When the gas-phase reaction MoOF4 + HI → MoOF3I + HF is calculated with r2SCAN-D4//ωB97X-D3(BJ) (remark: the same calculation in ωB97M-V missed its lab check on activation energies; part of the path wasn't followed, so the barrier may be higher), the enthalpy barrier at 298 K with respect to the free reactants on the singlet potential energy surface is 45.4 kJ mol⁻¹. We ran PW6B95-D3(BJ)//ωB97X-D3(BJ) on the gas-phase reaction SiCl(CH3)3 + Si(OH)(OSiH3)3 → Si(OH)(CH3)3 + SiCl(OSiH3)3 (second reactant: a molecular model of a lone silanol; surface modeled: silica) (remark: not checked against measurements; a lower saddle may exist) and found that its enthalpy barrier at 298 K with respect to the free reactants on the singlet potential energy surface is 87.1 kJ mol⁻¹.